Calculated properties

At the r²SCAN+rVV10 level, CaYBiS4 (space group P2/m) shows a bulk modulus B0 of 52 GPa.

According to r2SCAN, cubic Pt7Ga (space group Fm-3m, #225) has a bulk modulus B0 of 255 GPa.

At the r2SCAN level, hexagonal Mg9Sn5 (space group P6_3/m, #176) shows a bulk modulus B0 of 49 GPa.

According to r²SCAN+rVV10, cubic Pr3AsBr3 (space group I4_132, #214) has a bulk modulus B0 of 38 GPa.

According to r2SCAN, orthorhombic Sc3AlSi2 (space group Immm, #71) has a bulk modulus B0 of 97 GPa.

According to PBEsol, tetragonal Sc5Te4 (space group I4/m, #87) has a bulk modulus B0 of 45 GPa.

According to r2SCAN, hexagonal SrAgAs (space group P6_3/mmc, #194) has a bulk modulus B0 of 55 GPa.

At the r²SCAN+U+rVV10 level, rhombohedral MgMn2SnO6 (space group R3, #146) shows a bulk modulus B0 of 175 GPa.

At the r2SCAN level, orthorhombic Lu7Ru2S2 (space group Imm2, #44) shows a bulk modulus B0 of 82 GPa.

According to r²SCAN+rVV10, monoclinic Y2Bi2O (space group C2/m, #12) has a bulk modulus B0 of 58 GPa.

According to r²SCAN+U+rVV10, CrTiBr6 (space group P-31c) has a bulk modulus B0 of 18 GPa.

According to r2SCAN, monoclinic Sc5HfN5 (space group C2/m, #12) has a bulk modulus B0 of 193 GPa.

At the r2SCAN level, tetragonal Rb2CdSiSe4 (space group I-42m, #121) shows a bulk modulus B0 of 23 GPa.

At the r2SCAN level, triclinic Ba4ZrN4 (space group P-1, #2) shows a bulk modulus B0 of 57 GPa.

At the r2SCAN level, orthorhombic Ba2PdO3 (space group Immm, #71) shows a bulk modulus B0 of 97 GPa.

According to r²SCAN+rVV10, Ti2VIn (space group Cmcm) has a bulk modulus B0 of 109 GPa.